Calculations on bismuth on the lead site (Bi(Pb)) in tetragonal PTO with hybrid DFT (HSE06) (remark: further charges may be stable) yield a (1+/0) CTL above the VBM of 2.63 eV and a (1+/0) CTL below the CBM of 0.49 eV. With r2SCAN with HSE06 band edges, we obtain for zinc on the tellurium site (Zn(Te)) in Zn2MoO7Te (#4) a (3+/2+) CTL above the VBM of 0.87 eV, a (3+/2+) CTL below the CBM of 3.93 eV, a (2+/1+) CTL above the VBM of 1.31 eV, a (2+/1+) CTL below the CBM of 3.49 eV, a (1-/2-) CTL above the VBM of 2.65 eV and a (1-/2-) CTL below the CBM of 2.15 eV.